DFT results

When the dissociative attachment process e + CF3OO → O⁻ + CF3O in the gas phase (parent molecule: trifluoromethylperoxyl radical) is calculated with r2SCAN-D4//ωB97X-D3(BJ) (remark: not checked against measurements), the thermochemical threshold E_th(0 K) is 1.19 eV.

When the gas-phase dissociative electron attachment e⁻ + Hf(MeCp)(NMe2)2 → Hf(NMe2)2 + MeCp⁻ is calculated with ωB97M-V//ωB97X-D3(BJ) (remark: not checked against measurements), the thermochemical threshold E_th(0 K) is 2.52 eV.

We ran r2SCAN-D4//ωB97X-D3(BJ) on dissociative electron attachment to gas-phase WCl(NH2) forming NH2⁻ and WCl (remark: not checked against measurements; a ground state's spin is unsure) and found that its thermochemical threshold E_th(0 K) is 3.55 eV.

We ran B2GP-PLYP-D3(BJ)//ωB97X-D3(BJ) on the gas-phase ion-pair formation e⁻ + W(NtBu)2(NMe2) → W(NtBu)(NMe2)⁻ + NtBu⁺ (rearranged) + e⁻ (remark: not checked against measurements; a ground state's spin is unsure) and found that its thermochemical threshold E_th(0 K) is 11.13 eV.

We ran CCSD(T)//ωB97X-D3(BJ) on the gas-phase dissociative electron attachment e⁻ + ReOCl2 → ReCl2 + O⁻ (remark: not checked against measurements; some of this molecule's thresholds have a large triples correction) and found that its thermochemical threshold E_th(0 K) is 5.06 eV.

We ran r2SCAN-D4//ωB97X-D3(BJ) on the gas-phase ion-pair process e⁻ + CuCl(OH) → CuCl⁺ + OH⁻ + e⁻ (remark: not checked against measurements) and found that its thermochemical threshold E_th(0 K) is 11.25 eV.

We ran CCSD(T)//ωB97X-D3(BJ) on the gas-phase dissociative ionization e⁻ + LaCl2(NMe2) → LaCl2 + NMe2⁺ + 2 e⁻ (remark: not checked against measurements; a ground state's spin is unsure; the ion is taken intact, though it has a lower isomer) and found that its thermochemical threshold E_th(0 K) is 12.75 eV.

When the gas-phase dissociative ionization e⁻ + FeOF2 → FeF2 + O⁺ + 2 e⁻ is calculated with CCSD(T)//ωB97X-D3(BJ) (remark: not checked against measurements; a large triples correction), the thermochemical threshold E_th(0 K) is 15.88 eV.

When the gas-phase dissociative ionization e⁻ + GeHMeCl2 → GeMeCl2 + H⁺ + 2 e⁻ is calculated with B2GP-PLYP-D3(BJ)//ωB97X-D3(BJ) (remark: not checked against measurements), the thermochemical threshold E_th(0 K) is 16.93 eV.

We ran B2GP-PLYP-D3(BJ)//ωB97X-D3(BJ) on the gas-phase ion-pair formation e⁻ + GaMe2(OCH2CF3) → GaMe2⁺ + OCH2CF3⁻ + e⁻ (remark: not checked against measurements) and found that its thermochemical threshold E_th(0 K) is 7.77 eV.

When GeH(OH)2⁻ formation through loss of neutral OH in DEA to gaseous GeH(OH)3 is calculated with B2GP-PLYP-D3(BJ)//ωB97X-D3(BJ) (remark: not checked against measurements), the thermochemical threshold E_th(0 K) is 2.64 eV.

When the gas-phase dissociative electron attachment e⁻ + NbO(NH2)3 → Nb(NH2)3⁻ + O is calculated with CCSD(T)//ωB97X-D3(BJ) (remark: not checked against measurements; some of this molecule's thresholds have a large triples correction; a structure keeps a stray imaginary mode; a ground state's spin is unsure), the thermochemical threshold E_th(0 K) is 7.85 eV.

We ran CCSD(T)//ωB97X-D3(BJ) on the gas-phase dissociative ionization e⁻ + TeH(iPr) → TeH + iPr⁺ + 2 e⁻ (remark: not checked against measurements) and found that its thermochemical threshold E_th(0 K) is 9.48 eV.

We ran r2SCAN-D4//ωB97X-D3(BJ) on the gas-phase dissociative ionization e⁻ + Y(OMe)2 → Y(OMe) + OCH3⁺ (rearranged) + 2 e⁻ (remark: not checked against measurements) and found that its thermochemical threshold E_th(0 K) is 12.06 eV.

We ran B2GP-PLYP-D3(BJ)//ωB97X-D3(BJ) on the gas-phase dissociative ionization e⁻ + TiF4(NCMe) → TiF4⁺ + MeCN + 2 e⁻ (NCMe: acetonitrile) (remark: not checked against measurements) and found that its thermochemical threshold E_th(0 K) is 14.96 eV.

When the gas-phase ion-pair formation e⁻ + SiCl(OMe)3 → SiCl(OMe)2⁻ + OCH3⁺ (rearranged) + e⁻ is calculated with r2SCAN-D4//ωB97X-D3(BJ) (remark: not checked against measurements), the thermochemical threshold E_th(0 K) is 10.50 eV.

When the gas-phase dissociative electron attachment e⁻ + 1-C4H8 → C2H5⁻ + C2H3 (parent molecule: 1-butene) is calculated with ωB97M-V//ωB97X-D3(BJ) (remark: not checked against measurements), the thermochemical threshold E_th(0 K) is 4.49 eV.

We ran B2GP-PLYP-D3(BJ)//ωB97X-D3(BJ) on the dissociative attachment process e + CClBr → Cl⁻ + CBr in the gas phase (remark: not checked against measurements) and found that its thermochemical threshold E_th(0 K) is -0.22 eV.

We ran r2SCAN-D4//ωB97X-D3(BJ) on the gas-phase dissociative ionization e⁻ + AlH(NMe3) → Al(NMe3) + H⁺ + 2 e⁻ (remark: not checked against measurements) and found that its thermochemical threshold E_th(0 K) is 16.60 eV.

We ran ωB97M-V//ωB97X-D3(BJ) on the gas-phase dissociative electron attachment e⁻ + Li(O2CH) → Li + O2CH⁻ (remark: not checked against measurements) and found that its thermochemical threshold E_th(0 K) is 1.90 eV.

We ran ωB97M-V//ωB97X-D3(BJ) on the dissociative attachment of a free electron to RhCl2Br (gas phase, products RhCl2⁻ and Br) (remark: not checked against measurements; a ground state's spin is unsure) and found that its thermochemical threshold E_th(0 K) is -1.96 eV.

When the gas-phase dissociative electron attachment e⁻ + HfEtCl → HfEt⁻ + Cl is calculated with B2GP-PLYP-D3(BJ)//ωB97X-D3(BJ) (remark: not checked against measurements; the spin-orbit correction may lower a closed shell slightly too much), the thermochemical threshold E_th(0 K) is 5.30 eV.

When the gas-phase dissociative electron attachment e⁻ + SnMe2(SiH3) → SnMe(SiH3) + CH3⁻ is calculated with ωB97M-V//ωB97X-D3(BJ) (remark: not checked against measurements), the thermochemical threshold E_th(0 K) is 1.76 eV.

When the gas-phase dissociative ionization e⁻ + Ga(NHMe)3 → Ga(NHMe)2⁺ + NHMe + 2 e⁻ is calculated with r2SCAN-D4//ωB97X-D3(BJ) (remark: not checked against measurements), the thermochemical threshold E_th(0 K) is 9.65 eV.